As2S2Se in R3m, rhombohedral, biaxially strained by +0.5% in the (0001) plane by r2SCAN+D3(BJ) (remark: doubtful) -> direction-averaged hole mass mh (harmonic mean) 0.409 mₑ
Li9NSe3 in Pm-3m, cubic by DFT (r2SCAN) -> direction-averaged hole mass mh (harmonic mean) 0.832 mₑ, median photon energy of the optical transitions 6.758 eV
FePSe in P21/c, -0.75% uniaxial strain along [001] by DFT-PBEsol (remark: doubtful: the gap is so narrow that the bands may be inverted) -> direction-averaged hole mass mh (harmonic mean) 0.941 mₑ
RbCl2 in I4/mmm, tetragonal, biaxially strained by +1.5% in the (110) plane by DFT (r2SCAN) -> direction-averaged hole mass mh (harmonic mean) 1.335 mₑ, strain energy 1.160 meV/atom, average in-plane stress (σxx + σyy)/2 (tensile > 0) 0.337 GPa